Computed values

Ca₄HfAs₄ (space group C2/m, #12) by r2SCAN => calculated minimum direct energy gap 0.12 eV
PtSb2S4 (space group P-1) by r²SCAN+rVV10 => total magnetic moment per atom 0.00 μ_B/atom
MgCoCu (space group Imma, #74) by r2SCAN => total magnetic moment per atom 0.00 μ_B/atom
HfTi2Ni9 (space group P63/mmc) by r2SCAN => formation energy from the elements -0.46 eV per atom
CaAg₄O₃ (space group P6₃/mmc, #194) by r2SCAN => average volume per atom 14.3 Å^3/atom
ordered Hg₀.₂₅Cd₀.₇₅Te (space group P4̄3m, #215), temperature: 300 by Boltzmann equation in r²SCAN+rVV10 => lattice thermal conductivity (κ_xx + κ_yy + κ_zz)/3 at 300 K (r2SCAN, BTE) 1.24 W/(m·K), minimum over directions of the lattice thermal conductivity κ_l at 300 K from r2SCAN Boltzmann transport 1.24 W/(m·K), ratio of maximum to minimum directional lattice thermal conductivity at 300 K from the Boltzmann transport equation with the r2SCAN functional 1.00, mean relative spectral width of the phonon modes at 300 K from Boltzmann transport theory at the r²SCAN level 4.10 %, proportion of κ_L due to wave-like phonon tunnelling at 300 K (Boltzmann equation, r2SCAN) 7.82 %
AlGe₂N₃ (space group Pmn2₁, #31) by r²SCAN+rVV10 => calculated minimum direct energy gap 3.04 eV
PaIr₃B₂ (space group P6/mmm, #191) by r2SCAN => energy of the lowest non-ferromagnetic order relative to the ferromagnetic state -6 meV per magnetic atom
Ag₂Cu₂O₃ (space group I4₁/amd, #141) by HSE06 => site magnetic moment (max.) 0.70 μ_B, magnetisation μ_0M 0.00 T, energy of the lowest non-ferromagnetic order relative to the ferromagnetic state -13 meV per magnetic atom
Ga₄GeSb₂Se (space group I4̄2m, #121) by r²SCAN+rVV10 => calculated minimum direct energy gap 0.37 eV
PtSb₄Si₄Te₁₁ (space group P1, #1) by HSE06 => calculated bandgap 0.27 eV
V2MnBiPo2 (space group P-3m1) by r²SCAN+rVV10 => site magnetic moment (max.) 4.29 μ_B, magnetisation μ_0M 0.32 T, magnitude of the spin polarisation of the Fermi-level density of states 76 %, energy of the lowest non-ferromagnetic order relative to the ferromagnetic state -57 meV per magnetic atom